Calculations on a neutral silver vacancy (4-fold site) in Sr2Ag3Zn4Sn [P-4m2] (30-atom cell, from the pure elements) with DFT (PBEsol) (remark: doubtful: it relaxed to a cell whose proportions differ from the given one's by over 8%) yield a formation enthalpy of 0.7 eV.
With r2SCAN+SOC, we obtain for a neutral hafnium vacancy (site 3 of 3) in Hf5Ga2N3 [R-3m] (40-atom cell, from the pure elements) (remark: doubtful: it includes the strain energy of another functional's geometry) a formation enthalpy of 2.5 eV.
With DFT-LDA, we obtain for a neutral molybdenum vacancy in Mo4Cr5 [I4/mmm] (27-atom cell, Mo-rich) (remark: doubtful: it includes the strain energy of another functional's geometry) a formation enthalpy of 3.3 eV.
Calculations on a neutral Pb-on-S antisite in PbCd3SSe3 [Pmm2] (32-atom cell, from the pure elements) with HSE06 hybrid DFT yield a formation enthalpy of 2.9 eV.
Calculations on a neutral tellurium-on-zinc antisite defect (site 5 of 8) in Zn8S5Se2Te [P3m1] (48-atom cell, from the pure elements) with HSE06 hybrid DFT (remark: doubtful: it includes the strain energy of another functional's geometry) yield a formation enthalpy of 4.1 eV.
With HSE06 hybrid DFT, we obtain for a neutral B interstitial in Y2SiSe [P4/mmm] (32-atom cell, from the pure elements) (remark: doubtful: it includes the strain energy of another functional's geometry) a formation enthalpy of 1.6 eV.
Calculations on a neutral barium self-interstitial in Ba2Sr3Ca4 [C2/m] (36-atom cell, from the pure elements) with PET-OMAD-S (machine-learned potential) yield a formation enthalpy of 1.5 eV.
Calculations on a neutral platinum vacancy (next to 6 Pt, 1 Sc and 7 Y) in Y5ScPt6 [C2/m] (24-atom cell, from the pure elements) with r2SCAN+SOC (remark: doubtful: it includes the strain energy of another functional's geometry) yield a formation enthalpy of 2.0 eV.